Simulation summary

At the r2SCAN level, Sc5Zr7Ni8Cu4Sn12 (space group Pm) shows a net magnetic moment μ of 0.0 μB/atom.
According to DD-RSH-CAM with spin-orbit coupling, Si2As2H7 (space group P-1, No. 2) has an offset of the lowest direct gap above the band gap calculated with DD-RSH-CAM of 0.17 eV.
At the HSE06 level, ZrHf3O8 (space group P1, No. 1) shows a calculated band gap Eg of 5.8 eV.
At the r2SCAN level, In2Nb2C (space group P-3m1, No. 164) shows a density of 8.10 g/cm3, an energy above the lowest-energy combination of other phases of 112 meV per atom, a cohesive energy of 5.36 eV per atom and an electronic density of states at the Fermi level N(EF) of 0.72 per eV per atom.
At the r2SCAN level, Cu5Bi5Pb4SrO10Se5 (space group P4/n, No. 85) shows a volume of 19 Å3/atom.
According to BEEF-vdW, on RPBE's structures, the (010) Ga2Ni5P surface (space group Cmmm, No. 65) (slab: large) has an E_ads of COOH (BEEF-vdW) of -0.45 eV, an E_ads of HCOO (BEEF-vdW) of -0.61 eV and a BEEF-vdW adsorption energy of COOH relative to that of HCOO of 0.16 eV.
At the an optimally tuned hybrid (PBE-based) level, CaSrSe2 (space group R-3m, No. 166) shows a tuned SR EXX fraction of 40.0 % and a spread of the Wannier function used for tuning of 2.40 Å².
According to r2SCAN, the (100) surface of VAsO4 (space group Cmcm) has a specific surface energy of 0.2 J/m².
At the r2SCAN level, Ba3W2O9 (space group R-3c) shows a density of 7.36 g/cm3, an energy above the lowest-energy combination of other phases of 0 meV per atom and a cohesive energy of 6.32 eV per atom.
According to TASK, YAgO2 (space group R-3m) has a calculated Eg^dir − Eg (TASK) of 0.91 eV.
According to r²SCAN+rVV10, the (10-2) HgF2·H2O surface (space group P21, No. 4) has a CBM depth below vacuum (semi-local functional) of 5.35 eV and an E_vac − E_VBM (semilocal DFT) of 7.67 eV.
At the r2SCAN level, the (211) surface of Sr2GaNbO6 (space group I4/m) shows a specific surface energy of 1.4 J/m².
At the r²SCAN+rVV10 level, the (010) surface of Zn3SbTe2 (space group Cc) shows a specific surface energy of 0.4 J/m².
According to r2SCAN, Zr32N43 (space group C2/m, No. 12) has a volume of 14 Å3/atom.
At the r2SCAN level, TiNi2Hg (space group Pmma) shows a calculated band gap Eg of 0.0 eV.
At the r2SCAN level, the (110) surface of LaPd3Se4 (space group Pm-3n) shows a specific surface energy of 0.7 J/m².
According to r2SCAN, the (211) Mn2Hg2O7 surface (space group Fd-3m, No. 227) has a work function of 6.5 eV.
At the derived from a search for surface states (r²SCAN+rVV10) level, Mg2CaTe3 (space group P63/mmc, No. 194) (remark: may differ on a face or cut of like energy) shows a surface-to-bulk band gap ratio (semilocal DFT) of 100 %.
According to PBEsol, the (116) Rh2Ni4Ac3B6C3 surface (space group I4/mmm, No. 139) (without spin polarization) has a work function of 3.4 eV.
According to r²SCAN+rVV10, Be3Ba4SiO6N2 (space group Pmna, No. 53) has a volume of 13 Å3/atom.
At the r2SCAN level, the (100) CuAu-ordered AlGaAs2 surface (space group P-4m2, No. 115) shows a specific surface energy of 0.8 J/m².
At the the study of adsorption in the RPA (on RPBE's orbitals and structures) level, the (110) Al2PdLi surface (space group Fm-3m, No. 225) (sites: 2) shows a RPA energy of atop CO relative to its most stable non-atop site of -0.05 eV.
At the r2SCAN level, ZnTl2O2 (space group Ibam, No. 72) shows a volume of 19 Å3/atom.
According to r²SCAN+rVV10, AlGa3Mo (space group R-3m, No. 166) has a volume of 20 Å3/atom.